{"formula": "the first transition state in the aqueous cleavage of the Zn-O bond of Zn(OH)(H2O)2-OZn(OH)(H2O)2 (a cluster model of an oxide of In, Ga, Zn or Sn, such as IGZO or ITO) by H2SO4", "case": "3 further explicit waters, etchant at 1 mol/L, its parts already together, a path on which the metal first binds the new group; at this point: Zn-O forms", "xc": "ωB97M-V/SMD//B3LYP-D4", "Zn-O Wiberg bond order (forming bond)": 0.04}